Simulation summary

1. monoclinic ZrO2, C–H defect pair (C_{O}–H_{i}), charge -1, on the O site with 4 Zr at 2.15 to 2.27 Å: r²SCAN average Bader charge of 2 O atoms 3.1 Å from the defect center (lower-valued of 2 types at that distance) -1.35 e, Bader charge of one O atom 3.1 Å from the defect center (higher value of the 2 types at that distance) -1.29 e, Q_Zr (Bader, single atom at r = 3.3 Å from the defect centre) 2.65 e, Q_O (Bader, single atom at r = 3.4 Å from the defect centre) -1.36 e, Q_O (Bader, single atom at r = 4.7 Å from the defect centre) -1.30 e
2. m-HfO2, F–vacancy defect pair (F_{O}–V_{O}), charge +1, on the O site with 4 Hf at 2.14 to 2.25 Å and the O site with 3 Hf at 2.04 to 2.14 Å: r²SCAN Q_O (Bader, single atom at r = 3.0 Å from the defect centre) -1.36 e, Q_O (Bader, single atom at r = 3.1 Å from the defect centre) -1.29 e, Q_O (Bader, single atom at r = 3.4 Å from the defect centre) -1.36 e, Q_O (Bader, single atom at r = 3.5 Å from the defect centre) -1.37 e, Q_Hf (Bader, single atom at r = 3.5 Å from the defect centre) 2.44 e, Q_O (Bader, single atom at r = 3.6 Å from the defect centre) -1.34 e
3. a-InGaZnO4 functionalized with OH at 6.9 groups/nm², O atom (in Cl4HOSi2; bonded to H and Si; donating an H bond to O) of the adsorbed product of the step O-Si(SiCl3)Cl2* + H2O → O-Si(SiCl3)Cl(OH)* + HCl (earlier: Si2Cl6 binds at O-H and loses Cl as HCl; SiCl3 = trichlorosilyl), coverage 0.86 per nm²: r2SCAN on r2SCAN+rVV10 geometries (remark: one small patch, and a learned potential made the glass; the surface is metastable, as it has a lower form; the product may have lower forms) ground-state partial charge on O from Bader analysis -1.50 e, final-state partial charge on O from Bader analysis, including the charge of the core hole -0.86 e, extra electrons in the adsorbate's Bader volumes with the core hole relative to the ground state (overestimate of charge transfer) 0.15
4. Ni [No. 225], O trapped at a vacancy, ferromagnetic, O next to 4 Ni: RPBE QTAIM atomic charge q(O) -0.91 e, volume of the O atom's Bader basin 9.5 Å³, local magnetic moment on O 0.17 μ_B, change in total magnetic moment relative to the perfect crystal -0.3 μ_B